Calculated properties

a shorted capacitor of wurtzite AlN (0001) between W(110) electrodes (8 cation planes thick, bcc W strained to fit the film, abrupt single-domain model, polarized from bottom to top, with one N vacancy in the layer of cation plane 2 from the bottom, one per 42 Å², neutral cell) was studied in LDA on r2SCAN+rVV10 geometries (remark: not checked against measurements), where its uncorrected E_vac relative to N2 at 0 K equals 5.18 eV.
Within r2SCAN+rVV10, an MFM capacitor at 0 V (ferroelectric: Pca21 Hf0.5Zr0.5O2 (111), both electrodes: Ir (111)) (6 cation planes thick, ordered alloy, fcc Ir strained to fit the film, abrupt single-domain model, polarization counted from cubic fluorite, polarized from bottom to top, with one O vacancy just above cation plane 5 from the bottom (by its place in the cubic fluorite), on a site that is threefold in the bulk, one per 45 Å², neutral cell) (remark: not checked against measurements; the vacancy moved to another sort of site, and these values are for that one) is found to have an uncorrected E_vac relative to O2 at 0 K of 3.39 eV, a defect-induced Bader electron gain of the bottom electrode's own atoms of -0.01 and a number of electrons donated by the defect to the top electrode's own atoms (Bader analysis) of 0.89.